orthorhombic scandium monosilicide in Cmcm, #63 (0.2 at.% excess Sc) was studied in RPBE + transition-state theory with r2SCAN vibrations (remark: the same calculation in r2SCAN missed its lab check on diffusion in compounds; a lower path may exist), where its Arrhenius activation energy at 300 °C of the net-transport (not tracer) diffusivity of Sc (along c) equals 1.76 eV, its log10 of the net-transport (not tracer) diffusivity of Sc in cm²/s at 100 °C (along c) equals -27.6, its log10 of the net-transport (not tracer) diffusivity of Sc in cm²/s at 300 °C (along c) equals -19.3 and its log10 of the net-transport (not tracer) diffusivity of Sc in cm²/s at 400 °C (along c) equals -17.0.